First-principles data

- La2CrPd3As4 (lanthanum chromium palladium arsenide) (P-4m2): r2SCAN meta-GGA (remark: metallic, and in good metals electrons carry most of the heat) Pugh's ductility index (B/G) 3.03, P-wave velocity V_P 4.41 km s⁻¹, S-wave velocity V_S 2.11 km s⁻¹, mean sound velocity v_m 2.38 km s⁻¹, T_Debye 261 K, amorphous limit of the lattice thermal conductivity 0.66 W m⁻¹ K⁻¹
- Sr-Pt-In compound SrPt3In2 (P6/mmm): r2SCAN meta-GGA d_NN(Pt–In) 2.72 Å, d_NN(Sr–In) 3.36 Å
- CsTbZnSe3 (Cmcm): r2SCAN+rVV10 conduction-band effective mass 0.60 m_0
- Y-Mg-Ir compound Y4Mg3Ir (P4/mmm): r2SCAN meta-GGA bulk elastic modulus 54 GPa
- Ba-Mg-Al-Sn compound Ba2Mg3AlSn4 (P-4m2): r2SCAN meta-GGA size of the Al NMR quadrupolar coupling C_Q 2.49 MHz, highest nuclear quadrupole resonance frequency of aluminum 0.748 MHz
- Y-Mg-Ir compound YMgIr4 (F-43m): r2SCAN meta-GGA λ_dip (reflectance) 740 nm, R at the reflectance dip 62 %
- C4H17B11 (P21/m): r2SCAN+rVV10 conduction-band density-of-states effective mass 8.8 m_0, N_C (300 K) 6.6e+20 per cm³, spacing of the two lowest CBs 0.00 eV, effective mass of a hole (m*_h) 2.6 m_0, density of states effective mass of holes 4.0 m_0, valence band effective density of states N_v at 300 K 2e+20 per cm³
- CsYP2O7 (P21/c): r2SCAN meta-GGA number of 5p electrons per cesium atom in filled states 6.0, normalized first moment of the occupied Cs 5p projected density of states about the VBM -6.01 eV, number of 4d electrons per yttrium atom in filled states 1.1, normalized first moment of the occupied Y 4d projected density of states about the VBM -3.35 eV, number of 3p electrons per phosphorus atom in filled states 1.1, normalized first moment of the occupied P 3p projected density of states about the VBM -4.92 eV
- ZnNiGeO4 (P4122): r2SCAN+U E_form -1.69 eV/atom
- ZrIn2Al (P4/mmm): r2SCAN meta-GGA average Bader charge of Zr 1.07 e, average Bader charge of In -0.47 e, average Bader charge of Al -0.12 e
- Ca2AcPaP4 (calcium actinium protactinium phosphide) (P2/m): r2SCAN+rVV10 ΔE_hull 69 meV/atom, E_coh 5.14 eV/atom, calculated density 5.32 g/cc, E_form (SOC) -1.481 eV/atom
- K4Mg3F10 (potassium magnesium fluoride) (I4/mmm): r2SCAN shifted to the HSE06 gap refractive index n (λ → ∞) 1.40, optical dielectric constant 1.97, n(589 nm) 1.41, static electronic birefringence 0.000, birefringence at 589 nm 0.000, Abbe number (ν_d) 120
- Y2AuB2 (yttrium gold boride) (Cmmm): r2SCAN meta-GGA number of 4d electrons per yttrium atom in filled states 2.0, occupied Y 4d band center relative to the Fermi level -2.62 eV, number of 5d electrons per gold atom in filled states 9.6, occupied Au 5d band center relative to the Fermi level -4.93 eV, number of 2p electrons per boron atom in filled states 2.5, occupied B 2p band center relative to the Fermi level -3.47 eV
- La-Al-Sn compound La2Al2Sn (Cmcm): r2SCAN meta-GGA number of 5d electrons per lanthanum atom in filled states 2.1, occupied La 5d band center relative to the Fermi level -1.52 eV, number of 4f electrons per lanthanum atom in filled states 0.1, occupied La 4f band center relative to the Fermi level -1.35 eV, number of 3p electrons per aluminum atom in filled states 2.2, occupied Al 3p band center relative to the Fermi level -2.09 eV
- Ca2CoF7 (calcium cobalt fluoride) (Pnma): r2SCAN+U d_NN(Co–F) 1.84 Å, d_NN(Ca–F) 2.27 Å
- K2NaP (potassium sodium phosphide) (P63/mmc): HSE06 hybrid DFT calculated minimum direct band gap 1.03 eV, calculated E_gap with SO coupling 1.01 eV
- Sc2InAl2 (Cmmm): r2SCAN meta-GGA reflectivity at 450 nm 48 %, reflectivity at 550 nm 52 %, reflectivity at 633 nm 53 %, reflectivity at 650 nm 54 %
- Ho-Pd-In compound Ho2Pd2In (P4/mbm): r2SCAN meta-GGA bulk elastic modulus 96 GPa
- Cs3AcBi2O6 (cesium actinium bismuth oxide) (P-3m1): r2SCAN+rVV10 shifted to the HSE06 gap n(E ⊥ c) at 589 nm 2.01, refractive index along the c axis at 589 nm 1.96
- ScHfRhIr (F-43m): r2SCAN meta-GGA Sc 3d PDOS at E_F (states/eV/Sc atom) 0.36, Hf 5d PDOS at E_F (states/eV/Hf atom) 0.53, Rh 4d PDOS at E_F (states/eV/Rh atom) 0.74, Ir 5d PDOS at E_F (states/eV/Ir atom) 0.40
- Fe5Ni5Ir2 (C2/m): r2SCAN + SOC anisotropy constant K 8.21 MJ/m³, anisotropy energy E_ani 0.73 meV per magnetic atom, anisotropy field B_a 13 T, magnetic hardness parameter κ 1.98, BH_max limit 524 kJ/m³, net spin magnetization 1.62 T
- Pd3Ag2Ga8 (P2/m): r2SCAN meta-GGA zz component of the Ag electric-field-gradient tensor in its principal axis system 3.59 ×10²¹ V/m², asymmetry parameter of the electric field gradient at Ag 0.03
- Sr-Ga-Al compound Sr3Ga4Al7 (C2/m): r2SCAN meta-GGA L* 83, a* 0.00, yellowness (b*) -2, C* 2
- Ag3NiPd3O8 (silver nickel palladium oxide) (C2/m): r2SCAN+U mean atomic volume 12.3 Å³/atom